| Crystal | Space group | System | Theory | Result |
|---|---|---|---|---|
| Ta2W2O11 | R-3m | - | r2SCAN+D3(BJ) | cell length a 5.644 Å; cell parameter along the c axis 25.19 Å; density 6.492 g cm⁻³; mean distance to the closest neighbouring atom 1.811 Å; average spacing between neighboring layers 8.396 Å |
| Mg4Ir2GeSi | P-6m2 | - | r²SCAN | cell length a 4.218 Å; cell parameter along the c axis 8.797 Å |
| Y3Pd2Ga | P4/mmm | substitutional La on the Y site (La_Y) (8-fold site), substitution level 1/12 | r²SCAN | cell length a 3.518 Å; cell parameter along the c axis 10.76 Å; avg. dopant–NN distance (8 neighbors) 3.151 Å; atomic volume change ΔΩ/Ω_0 1.259 % |
| dihafnium silicide (Hf2Si) | I4/mcm | substitutional Pb on the Hf site (Pb_Hf), substitution level 1/16 | r²SCAN | cell length a 6.587 Å; cell parameter along the c axis 5.181 Å; avg. dopant–NN distance (15 neighbors) 3.226 Å; atomic volume change ΔΩ/Ω_0 1.056 % |